Simulation summary

r²SCAN predicts that monoclinic SnPO4 (space group P2_1/c, No. 14) has a mean Bader basin volume (Sn) of 16.0 Å³, a mean Bader basin volume (P) of 2.8 Å³ and a mean Bader basin volume (O) of 15.3 Å³.
r²SCAN predicts that orthorhombic IrAgGa4 (space group Cmmm, No. 65) has a volume of 17.5 Å³/atom.